First-principles data

## self-standing TiO2(210) film of 4 cationic layers derived from the bulk brookite structure, hkl in the 9.2 × 5.4 × 5.1 Å cell setting, 7 H2O/73 Å² adsorbed on each face
r²SCAN+rVV10 results
remark: not checked against measurements
cation interlayer relaxation Δd_1,2 vs. bulk (counted from the surface inward, top and bottom averaged): -0.1 %
cation interlayer relaxation Δd_2,3 vs. bulk (counted from the surface inward, top and bottom averaged): -0.1 %

## freestanding Hf0.5Zr0.5O2 membrane with (011) faces and 8 cation layers, derived from the polar oIII polymorph (Pca2_1), polarization along c, alternating Hf and Zr planes, 2 F⁻ adsorbed on the positive surface and as many O replaced by F on the negative surface per 37 Å² cell
r²SCAN+rVV10 results
remark: not checked against measurements; it may have no barrier to the lower form; only metastable
percent change in the distance between cation planes 1 and 2 with respect to the bulk (counting from the positively polarized surface): -14.3 %
percent change in the distance between cation planes 2 and 3 with respect to the bulk (counting from the positively polarized surface): 3.1 %
percent change in the distance between cation planes 3 and 4 with respect to the bulk (counting from the positively polarized surface): -4.4 %
percent change in the distance between cation planes 4 and 5 with respect to the bulk (counting from the positively polarized surface): -4.1 %
percent change in the distance between cation planes 5 and 6 with respect to the bulk (counting from the positively polarized surface): -3.6 %
percent change in the distance between cation planes 6 and 7 with respect to the bulk (counting from the positively polarized surface): 1.4 %

## a free-standing (001) film of 2 cation layers cut from tetragonal (P42/nmc) ZrO2, indexed on a 3.6 × 3.6 × 5.2 Å cell, with 2 H2O taken up on each face per 26 Å² cell
r²SCAN+rVV10 results
remark: not checked against measurements; it may have no barrier to the lower form; sensitive to the arrangement of H; only metastable
expansion (+) or contraction (−) of the 1–2 cation layer spacing relative to bulk (numbering starts at the face with the higher vacuum level): -1.9 %

## vacuum-separated HfO2 (210) slab containing 8 cation planes and constructed from the antipolar orthorhombic structure (space group Pbca), hkl in the 10.0 × 5.2 × 5.0 Å cell setting, 3 H2O/73 Å² adsorbed on each face
r²SCAN+rVV10 results
remark: not checked against measurements
cation interlayer relaxation Δd_1,2 vs. bulk (counted from the surface inward, top and bottom averaged): -2.9 %
cation interlayer relaxation Δd_2,3 vs. bulk (counted from the surface inward, top and bottom averaged): 1.2 %
cation interlayer relaxation Δd_3,4 vs. bulk (counted from the surface inward, top and bottom averaged): -0.7 %
cation interlayer relaxation Δd_4,5 vs. bulk (counted from the surface inward, top and bottom averaged): 0.5 %